Simulation summary

crystal  space group  case  theory  result
orthorhombic Sc₄SbTe₃  No. 65  -  DFT-PBEsol  mass per unit volume 5.80 g/cc; ΔE vs. competing phases 49 meV/atom; total density of states (TDOS) at EF 0.60 per eV per atom
orthorhombic Sm₂BaO₄  No. 62  -  r2SCANh  mass per unit volume 7.22 g/cc; ΔE vs. competing phases -27 meV/atom
tetragonal Zn₂La₄O  No. 139  (001) surface  DFT (r2SCAN)  WF 2.12 eV
tetragonal Tl₂Pd₄Ba  No. 140  -  DFT (r2SCAN)  mean atomic volume 21.6 Å³ per atom